Computed values

## a-In-Zn-O (cation ratio In:Zn = 1:3), O atom (neighbours Zn at 1.89 Å (which has 4 O), Zn at 1.94 Å (3 O), In at 2.08 Å (5 O); 2.73 Å from the defect) at an O vacancy with one H 3.0 Å away (charge -1; as H on metal; the missing O was bonded to 1 In and 3 Zn; the metals nearest to the vacant site are Zn at 1.4 Å, Zn at 1.5 Å, In at 2.1 Å, Zn at 2.5 Å and Zn at 3.2 Å)
LAK ΔSCF on r2SCAN geometries results
remark: not checked against measurements; a learned potential made the glass; it may ionize in a larger cell; metals trap two of the electrons, and in HSE06 such forms are almost never as stable as charge +1; without the cell's charged background, about 0.2 eV higher per unit of positive charge
O 1s XPS binding energy shift vs. the mean over O atoms in the defect-free film: -0.86 eV

## amorphous HfO₂ film on a monolayer of WSe₂, O atom (bonded to 1 H at 0.97 Å and 2 Hf at 2.11 to 2.16 Å; bonded to the added H; 0.8 Å into the amorphous HfO2 from the interface) at a Se vacancy with added 2 H (charge +2; 1.3 Å into the monolayer WSe2 from the interface) in a stack
HSE06 ΔSCF on HSE06+D3(BJ) geometries results
remark: atoms' shifts narrowly missed their lab check; one small model of the interface
O 1s core-level shift relative to the same atom in the defect-free structure: 2.58 eV

## atomistic model 2 of the all-amorphous SiO₂-on-InGaZnO₄ stack, O atom (bonded to 1 H at 0.97 Å, 2 Zn at 1.97 to 2.00 Å and 1 In at 2.44 Å; bonded to the added H; 1.1 Å into the amorphous InGaZnO4 from the interface) at an O vacancy with added H (charge +3; 0.3 Å into the amorphous InGaZnO4 from the interface) in a stack
HSE06 ΔSCF results
remark: atoms' shifts narrowly missed their lab check; one small model of the interface; includes a wider rearrangement of the stack; atoms move off their sites; the passivant doesn't stay bonded at the defect
O 1s core-level shift relative to the same atom in the defect-free structure: 3.57 eV

## hydroxylated h-La₂O₃(0001) with 10.0 OH nm⁻², surface O atom (bonded to 3 La; 1.0 Å below the adsorbate-free surface's top heavy atom) beside the adsorbed product of the step O-H* + ZnEt2 → O-ZnEt* + C2H6, coverage 0.83 × 10¹⁴ cm⁻²
r2SCAN ΔSCF on r2SCAN+rVV10 geometries results
remark: its lab check passed, but had no case like this; one of several forms of this termination; the surface is metastable, as it has a lower form; the substrate's O line converged slowly; the product may have lower forms; a little less sure, as it converged slowly
O 1s relative binding energy (substrate line set to zero): -0.18 eV
final-state component of the O 1s CLS (referenced to the substrate line): 0.15 eV

## monoclinic HfO2 (P21/c), In on Hf's site next to Mg on Hf's site, charge -1, atom: O with 1 O at 1.50 Å, 1 Mg at 2.06 Å and 1 Hf at 2.21 Å, 2.1 Å from the defect
PBEsol ΔSCF on r2SCAN geometries results
remark: such values missed their lab check; less sure, as charge may have moved towards the hole
O 1s binding energy shift with respect to the corresponding site in the pristine bulk: 1.77 eV
O 1s core-level shift with respect to the site-averaged pristine bulk value: 1.53 eV

## layer of (001)-oriented m-HfO₂ with an amorphous SiO₂ underlayer, O atom (bonded to 4 Hf at 2.08 to 2.25 Å; 2.6 Å from the defect's centre; 5.1 Å into the monoclinic HfO2 from the interface) at an O vacancy (charge -2; 5.9 Å into the monoclinic HfO2 from the interface) in a stack
PBEsol ΔSCF on HSE06 geometries results
remark: atoms' shifts narrowly missed their lab check; one small model of the interface
O 1s core-level shift relative to the same atom in the defect-free structure: -0.27 eV
initial-state component of the O 1s CLS vs. the same atom in the defect-free cell: -0.14 eV
final-state component of the O 1s CLS vs. the same atom in the defect-free cell: -0.13 eV

## amorphous InGaZnO4, O atom (of those within 4 Å) whose 1s level changes most at an O vacancy holding one H (charge -1; with two electrons trapped on metals)
LAK ΔSCF on r2SCAN geometries results
remark: not checked against measurements; a learned potential made the glass; without the cell's charged background, about 0.2 eV higher per unit of positive charge; most sites may ionize in a larger cell; some sites aren't minima in HSE06; some sites include a lasting rearrangement of the glass; most sites are probably less stable than at charge +1
ΔE_B(O 1s) relative to the O average in the defect-free film (mean of 66 sites): -0.40 eV
ΔBE(O 1s) relative to the O mean in the defect-free film (min of 66 sites): -1.32 eV
O 1s core-level shift (CLS) from the mean O 1s BE of the defect-free film, maximum across 66 sites: 0.90 eV
site-averaged oxygen 1s core-electron binding energy shift (ΔCEBE) for the 6 sites bonded to 2 gallium and 1 zinc atoms, relative to the oxygen mean in the defect-free film: -0.22 eV
site-averaged oxygen 1s core-electron binding energy shift (ΔCEBE) for the 5 sites bonded to 1 gallium and 2 zinc atoms, relative to the oxygen mean in the defect-free film: -0.63 eV
site-averaged oxygen 1s core-electron binding energy shift (ΔCEBE) for the 9 sites bonded to 2 indium and 1 gallium atoms, relative to the oxygen mean in the defect-free film: -0.28 eV

## amorphous 1:3:2 indium-gallium-zinc oxide, O atom (of a hydroxyl; neighbours Ga at 1.96 Å (which has 3 O), Zn at 2.01 Å (5 O), Zn at 2.20 Å (4 O); H at 1.000 Å; 1.0 Å from the defect) at an O vacancy holding two H (charge +2; as one H on metal and a hydroxyl; the missing O was bonded to 2 Ga and 2 Zn; nearest metals Zn at 1.5 Å, Ga at 1.9 Å, Zn at 2.2 Å, Ga at 2.3 Å and Ga at 3.3 Å)
HSE06 ΔSCF on r2SCAN geometries results
remark: a learned potential made the glass; without the cell's charged background, about 0.2 eV higher per unit of positive charge
O 1s XPS binding energy shift vs. the mean over O atoms in the defect-free film: 1.66 eV

## amorphous 3:1:1 indium-gallium-zinc oxide, O atom (of a hydroxyl; neighbours Zn at 2.02 Å (which has 4 O), In at 2.19 Å (6 O), In at 2.35 Å (6 O); H at 0.990 Å; 0.99 Å from the defect) at interstitial H (charge +1; as a hydroxyl; nearest metals Zn at 2.3 Å, In at 2.6 Å, In at 2.6 Å, In at 2.6 Å and In at 3.0 Å)
LAK ΔSCF on r2SCAN geometries results
remark: a learned potential made the glass; the structure isn't a minimum in HSE06; includes a lasting rearrangement of the glass; without the cell's charged background, about 0.2 eV higher per unit of positive charge
O 1s XPS binding energy shift vs. the mean over O atoms in the defect-free film: 2.02 eV

## amorphous In-Ga-Zn oxide (In:Ga:Zn = 2:3:1), O atom (of those within 4 Å) whose 1s level changes most at an O vacancy (charge +2)
HSE06 ΔSCF on r2SCAN geometries results
remark: not checked against measurements; a learned potential made the glass; without the cell's charged background, about 0.2 eV higher per unit of positive charge; some sites include a lasting rearrangement of the glass
ΔE_B(O 1s) relative to the O average in the defect-free film (mean of 36 sites): 0.42 eV
ΔBE(O 1s) relative to the O mean in the defect-free film (min of 36 sites): -0.73 eV
O 1s core-level shift (CLS) from the mean O 1s BE of the defect-free film, maximum across 36 sites: 1.40 eV
site-averaged oxygen 1s core-electron binding energy shift (ΔCEBE) for the 8 sites bonded to 2 indium and 1 gallium atoms, relative to the oxygen mean in the defect-free film: 0.04 eV
mean shift in O 1s core-electron binding energy (ΔCEBE) across the 5 sites whose first coordination shell is 2 In, 1 Ga and 1 Zn, measured from the O average in the defect-free film: 0.42 eV
site-averaged oxygen 1s core-electron binding energy shift (ΔCEBE) for the 7 sites bonded to 1 indium and 2 gallium atoms, relative to the oxygen mean in the defect-free film: 0.73 eV

## amorphous SiO2 between TaN(001) electrodes with 4.0 more O per nm², O atom (bonded to 1 Si at 1.66 Å and 1 Ta at 1.92 Å with an angle of 141°; 2.7 Å from the defect's centre; 2.2 Å into the amorphous SiO2 from the electrode's outer plane) at interstitial N (2.0 Å into the amorphous SiO2 from the electrode's outer plane) in a stack
LAK ΔSCF on r2SCAN geometries results
remark: atoms' shifts narrowly missed their lab check; one small model of the interface; atoms move off their sites; the shift's zero is unsure by a few tenths of an eV
E_B(O 1s) − ⟨E_B⟩(O 1s in defect-free amorphous SiO₂, 3–5.5 Å from the metal): -1.97 eV

## amorphous In-Zn oxide (In:Zn = 1:2), O atom (neighbours Zn at 1.95 Å (which has 4 O), Zn at 2.04 Å (4 O), In at 2.13 Å (5 O), In at 2.39 Å (3 O); 3.52 Å from the defect) at an O vacancy holding one H (charge -1; as H on metal; the missing O was bonded to 2 In and 2 Zn; nearest metals Zn at 1.9 Å, In at 2.1 Å, Zn at 2.4 Å, In at 2.5 Å and Zn at 2.9 Å)
HSE06 ΔSCF on r2SCAN geometries results
remark: not checked against measurements; a learned potential made the glass; it may ionize in a larger cell; metals trap two of the electrons, and in HSE06 such forms are almost never as stable as charge +1; includes a lasting rearrangement of the glass; without the cell's charged background, about 0.2 eV higher per unit of positive charge
O 1s XPS binding energy shift vs. the mean over O atoms in the defect-free film: -0.25 eV

## amorphous HfO₂/amorphous In₂O₃ heterostructure, O atom (bonded to 1 O at 1.42 Å and 2 In at 2.20 to 2.22 Å; 3.6 Å from the defect's centre; 3.1 Å into the amorphous In2O3 from the interface) at an In vacancy with added 3 H (charge +6; 3.0 Å into the amorphous In2O3 from the interface) in a stack
HSE06 ΔSCF results
remark: atoms' shifts narrowly missed their lab check; one small model of the interface; includes a wider rearrangement of the stack; an unsure alignment
O 1s XPS peak shift toward higher binding energy from the average position inside the amorphous In₂O₃ before the defect is introduced: 2.94 eV

## amorphous In-Zn oxide (In:Zn = 5:1), O atom (of a hydroxyl; neighbours In at 2.22 Å (which has 5 O), In at 2.26 Å (5 O), In at 2.27 Å (6 O); H at 1.002 Å; 1.0 Å from the defect) at interstitial H (charge +1; as a hydroxyl; nearest metals In at 2.5 Å, In at 2.6 Å, In at 2.7 Å, In at 2.8 Å and Zn at 2.9 Å)
r2SCAN ΔSCF results
remark: a learned potential made the glass; without the cell's charged background, about 0.2 eV higher per unit of positive charge
O 1s XPS binding energy shift vs. the mean over O atoms in the defect-free film: 1.34 eV

## GeO₂ film on the Ge(001) substrate, O atom (bonded to 1 H at 1.00 Å and 2 Ge at 1.85 to 1.93 Å; bonded to the added H; 1.7 Å into the amorphous GeO2 from the interface) at interstitial H (charge +1; 1.7 Å into the amorphous GeO2 from the interface) in a stack
HSE06 ΔSCF results
remark: atoms' shifts narrowly missed their lab check; one small model of the interface
O 1s XPS peak shift toward higher binding energy from the average position inside the amorphous GeO₂ before the defect is introduced: 2.00 eV

## TiN(111)/orthorhombic Hf₀.₅Zr₀.₅O₂/TiN(111) stack with 5.6 additional O atoms per nm², O atom (bonded to 1 Ti at 1.91 Å and 2 Zr at 2.01 to 2.13 Å; 2.5 Å from the defect's centre; 1.9 Å into the orthorhombic Hf0.5Zr0.5O2 from the electrode's outer plane that the polarization points away from) at interstitial O (1.5 Å into the orthorhombic Hf0.5Zr0.5O2 from the electrode's outer plane that the polarization points away from) in a stack
LAK ΔSCF on r2SCAN geometries results
remark: atoms' shifts narrowly missed their lab check; one small model of the interface; the oxide has a head-to-head domain wall; includes a wider rearrangement of the stack; atoms move off their sites; the shift's zero is unsure by a few tenths of an eV
ΔBE O 1s vs. the mean reference line at 3 to 5.5 Å from the metal in pristine o-Hf₀.₅Zr₀.₅O₂: -1.62 eV